With ωB97M-V//ωB97X-D3(BJ), we obtain for the gas-phase ion-pair formation e⁻ + Mo(PH3) → Mo⁻ + PH3⁺ + e⁻ (remark: not checked against measurements; a species has a lower, rearranged form) a thermochemical threshold energy at 0 K of 9.35 eV.

With r²SCAN-D4//ωB97X-D3(BJ), we obtain for the reaction SbF5(g) + e⁻ → SbF4⁺(g) + F⁻(g) + e⁻ (remark: not checked against measurements) a thermochemical threshold energy at 0 K of 10.89 eV.

With CCSD(T)//ωB97X-D3(BJ), we obtain for the gas-phase dissociative electron attachment e⁻ + CoF → Co⁻ + F (remark: not checked against measurements; a ground state's spin is unsure) a thermochemical threshold energy at 0 K of 3.76 eV.

With CCSD(T)//ωB97X-D3(BJ), we obtain for the gas-phase dissociative electron attachment e⁻ + SnH2Me2 → SnH2Me⁻ + CH3 (remark: not checked against measurements) a thermochemical threshold energy at 0 K of 1.22 eV.

With CCSD(T)//ωB97X-D3(BJ), we obtain for the HfCl(OH)2⁺ + Cl + 2e⁻ channel in electron ionization of gaseous HfCl2(OH)2 (remark: not checked against measurements) a thermochemical threshold energy at 0 K of 12.21 eV.

With B2GP-PLYP-D3(BJ)//ωB97X-D3(BJ), we obtain for the gas-phase dissociative electron attachment e⁻ + SnCl3(OEt) → SnCl2(OEt)⁻ + Cl (remark: not checked against measurements) a thermochemical threshold energy at 0 K of -0.30 eV.

Calculations on the gas-phase dissociative electron attachment e⁻ + MgCl(OtBu) → Mg(OtBu) + Cl⁻ with r²SCAN-D4//ωB97X-D3(BJ) (remark: not checked against measurements) yield a thermochemical threshold energy at 0 K of 1.15 eV.

With ωB97M-V//ωB97X-D3(BJ), we obtain for Cl⁺ fragment ion production via e⁻ + Zn(SiCl3)Cl → Zn(SiCl3) + Cl⁺ + 2e⁻ in the gas phase (remark: not checked against measurements) a thermochemical threshold energy at 0 K of 17.48 eV.

Calculations on the gas-phase ion-pair formation e⁻ + ZrHF → ZrH⁺ + F⁻ + e⁻ with CCSD(T)//ωB97X-D3(BJ) (remark: not checked against measurements) yield a thermochemical threshold energy at 0 K of 10.09 eV.

Calculations on dissociative electron attachment to gas-phase SiFClBrI yielding Br⁻ and SiFClI with r²SCAN-D4//ωB97X-D3(BJ) (remark: not checked against measurements) yield a thermochemical threshold energy at 0 K of 0.49 eV.

Calculations on the gas-phase dissociative ionization e⁻ + SnMe2(SiH3) → SnMe(SiH3) + CH3⁺ + 2 e⁻ with B2GP-PLYP-D3(BJ)//ωB97X-D3(BJ) (remark: not checked against measurements) yield a thermochemical threshold energy at 0 K of 11.51 eV.

Calculations on the gas-phase dissociative electron attachment e⁻ + MoCp(allyl) → Mo(allyl)⁻ + Cp with r²SCAN-D4//ωB97X-D3(BJ) (remark: not checked against measurements; a ground state's spin is unsure) yield a thermochemical threshold energy at 0 K of 3.28 eV.

Calculations on the gas-phase ion-pair formation e⁻ + RuF3 → RuF2⁺ + F⁻ + e⁻ with PBE0-D3(BJ)//ωB97X-D3(BJ) (remark: not checked against measurements) yield a thermochemical threshold energy at 0 K of 10.26 eV.

Calculations on Cl⁺ fragment ion production via e⁻ + CFCl2 → CFCl + Cl⁺ + 2e⁻ in the gas phase with ωB97M-V//ωB97X-D3(BJ) (remark: not checked against measurements) yield a thermochemical threshold energy at 0 K of 15.47 eV.

With ωB97M-V//ωB97X-D3(BJ), we obtain for the EI fragmentation HSCH2CH2SH + e⁻ → [SH]⁺ + CH2CH2SH + 2e⁻ (gas phase) (parent molecule: 1,2-ethanedithiol) (remark: not checked against measurements) a thermochemical threshold energy at 0 K of 13.53 eV.

Calculations on the reaction CoOI2(g) + e⁻ → CoI2⁺(g) + O⁻(g) + e⁻ with PBE0-D3(BJ)//ωB97X-D3(BJ) (remark: not checked against measurements; a ground state's spin is unsure; an electronic state is unsure) yield a thermochemical threshold energy at 0 K of 9.76 eV.

With r²SCAN-D4//ωB97X-D3(BJ), we obtain for dissociative electron attachment to gas-phase Co(O)H yielding O⁻ and CoH (remark: not checked against measurements) a thermochemical threshold energy at 0 K of 2.93 eV.

Calculations on the capture of a free electron by vapor-phase TiCl(OH) with dissociation to TiCl⁻ + OH with B2GP-PLYP-D3(BJ)//ωB97X-D3(BJ) (remark: not checked against measurements) yield a thermochemical threshold energy at 0 K of 4.21 eV.

With PBE0-D3(BJ)//ωB97X-D3(BJ), we obtain for the reaction ZrClBr2(g) + e⁻ → ZrBr2⁺(g) + Cl⁻(g) + e⁻ (remark: not checked against measurements) a thermochemical threshold energy at 0 K of 8.79 eV.

With PBE0-D3(BJ)//ωB97X-D3(BJ), we obtain for the gas-phase ion-pair formation e⁻ + Mo(NtBu)H → MoH⁻ + NtBu⁺ (rearranged) + e⁻ (remark: not checked against measurements; a ground state's spin is unsure) a thermochemical threshold energy at 0 K of 9.45 eV.

Calculations on the EI fragmentation BF2(NH2) + e⁻ → [NH2]⁺ + BF2 + 2e⁻ (gas phase) with B2GP-PLYP-D3(BJ)//ωB97X-D3(BJ) (remark: not checked against measurements) yield a thermochemical threshold energy at 0 K of 16.84 eV.

With CCSD(T)//ωB97X-D3(BJ), we obtain for the gas-phase dissociative electron attachment e⁻ + AlCl2(NEtMe) → AlCl(NEtMe)⁻ + Cl (remark: not checked against measurements) a thermochemical threshold energy at 0 K of 3.32 eV.

Calculations on the gas-phase dissociative ionization e⁻ + Ni(CO)2(NMe3) → Ni(CO)(NMe3)⁺ + CO + 2 e⁻ with ωB97M-V//ωB97X-D3(BJ) (remark: not checked against measurements; far from the other functionals; the double hybrid and the other functionals disagree) yield a thermochemical threshold energy at 0 K of 6.97 eV.

Calculations on the gas-phase dissociative electron attachment e⁻ + HfCl4(PMe3) → HfCl3(PMe3) + Cl⁻ with r²SCAN-D4//ωB97X-D3(BJ) (remark: not checked against measurements) yield a thermochemical threshold energy at 0 K of 1.49 eV.